Simulation summary

With r2SCAN, we obtain for Ag2SnAsP (P2/m) (1:1 superlattice) a mean nearest-neighbour (NN) distance of phosphorus for a coordination number of 7 of 2.734 angstrom and a mean nearest-neighbour (NN) distance of arsenic for a coordination number of 7 of 2.767 angstrom.